{"formula": "the gas-phase ligand exchange Ir(cod)Cp + AlH3 → IrH(cod) + AlH2Cp", "case": "cod: 1,5-cyclooctadiene", "xc": "ωB97X-D3(BJ)", "distance between the newly bonded Ir and H atoms in the first product [Å]": 1.64, "Mayer bond order of the new Ir-H bond in the first product": 0.91, "q_Ir (Hirshfeld, product 1) [e]": 0.16, "Al-C bond length in the second product (bond formed by the reaction) [Å]": 2.23, "second-product Mayer bond order for the newly created Al–C bond": 1.88, "Hirshfeld (stockholder) charge on the second product's Al atom [e]": 0.40}